Calculated properties

Pb3Se2Te [C2/m], (010) surface, 20.2 Å film
functional: r2SCAN meta-GGA
remark: doubtful: it includes the strain energy of another functional's geometry
specific surface energy: 0.38 J m-2

orthorhombic Cd$_{3}$SeTe$_{2}$(0 1 0) surface [Imm2], film 6.9 angstroms in thickness
functional: DFT (PBEsol)
remark: doubtful: it includes the strain energy of another functional's geometry
specific surface energy: 0.30 J m-2

PtCoO$_{2}$ delafossite(11$\bar{2}$0) surface, film 5.6 angstroms in thickness
functional: r2SCAN+rVV10
remark: doubtful: it includes the strain energy of another functional's geometry
specific surface energy: 2.30 J m-2

B20 RhGe [P213], (001) surface, 12.1 Å film
functional: DFT-LDA
remark: doubtful: it includes the strain energy of another functional's geometry
specific surface energy: 1.48 J m-2

trigonal Si$_{2}$CGe(11$\bar{2}$0) surface [P3m1], film 3.5 angstroms in thickness
functional: DFT (PBE)
specific surface energy: 0.62 J m-2

TaWSi4 [Cmmm], (010) surface, 8.0 Å film
functional: r2SCAN meta-GGA
specific surface energy: 2.25 J m-2

monoclinic In$_{3}$PAsSb(0 1 0) surface [Cm], film 6.6 angstroms in thickness
functional: optB86b-vdW
remark: doubtful: it includes the strain energy of another functional's geometry
specific surface energy: 0.62 J m-2

trigonal Si$_{3}$CGe$_{2}$(11$\bar{2}$0) surface [P3m1], film 9.1 angstroms in thickness
functional: r2SCAN meta-GGA
remark: doubtful: it includes the strain energy of another functional's geometry
specific surface energy: 0.69 J m-2

trigonal ordered Mg$_{0.75}$Zn$_{0.25}$O(11$\bar{2}$0) surface [P3m1], film 6.6 angstroms in thickness
functional: r2SCAN+D4
remark: doubtful: it includes the strain energy of another functional's geometry
specific surface energy: 1.47 J m-2

InGaPAs [Pm], (010) surface, 6.1 Å film
functional: DFT (PBE)
remark: doubtful: it includes the strain energy of another functional's geometry
specific surface energy: 0.61 J m-2

orthorhombic TaW$_{2}$Si$_{6}$(0 0 1) surface [Fmmm], film 6.9 angstroms in thickness
functional: DFT (PBE)
specific surface energy: 2.18 J m-2

orthorhombic Ti$_{4}$CN(1 0 0) surface [Cmmm], film 14.1 angstroms in thickness
functional: DFT (PBEsol)
remark: doubtful: it includes the strain energy of another functional's geometry
specific surface energy: 2.95 J m-2

tetragonal MoSi$_{2}$(0 0 1) surface, film 7.8 angstroms in thickness
functional: DFT-LDA
specific surface energy: 2.62 J m-2

trigonal Pd$_{2}$AuSn$_{2}$(11$\bar{2}$0) surface [P3m1], film 4.4 angstroms in thickness
functional: PET-OMat-S (machine-learned potential)
specific surface energy: 0.67 J m-2

Heusler LiAg$_{2}$Sn(1 1 0) surface, film 6.9 angstroms in thickness
functional: PET-OMat-S (machine-learned potential)
specific surface energy: 0.60 J m-2

tetragonal Ca$_{3}$BN$_{3}$(1 1 0) surface [P4/mmm], film 10.0 angstroms in thickness
functional: DFT (PBEsol)
specific surface energy: 0.66 J m-2